| compound | symmetry | case | theory | remark | result |
|---|---|---|---|---|---|
| wurtzite GaN | P63mc | Li on Ga's site next to S on N's site, net spin 1 μB at charge 0 and 0 μB at charge -1 | DD-r2SCAN | such values missed their lab check | emission width at 0 K (electron capture at charge 0) 0.46 eV |
| 4H-SiC | - | Ti_Si-v_Si pair, on a hexagonal Si lattice site and a quasi-cubic Si lattice site, respectively, total spin moment 3 μB in the -1 charge state and 2 μB in the -2 charge state | DFT-r2SCAN | the same atoms are lower as another defect; the spin is unsure; such values missed their lab check | emission width at 0 K (electron capture at charge -1) 0.31 eV; emission width at 0 K (hole capture at charge -2) 0.35 eV |
| Si | - | As_Si-Pt_Si pair, μ_tot(q = +1) = 0 μB, μ_tot(q = 0) = 1 μB | DD-r2SCAN | such values missed their lab check | emission width at 0 K (hole capture at charge 0) 0.12 eV |
| alpha-Al₂O₃ | - | F_O-v_O pair, μ_tot(q = +2) = 1 μB, μ_tot(q = +1) = 0 μB | DFT-HSE06 | the pair isn't bound at some charges; such values missed their lab check | emission width at 0 K (electron capture at charge +2) 0.75 eV; emission width at 0 K (hole capture at charge +1) 0.78 eV |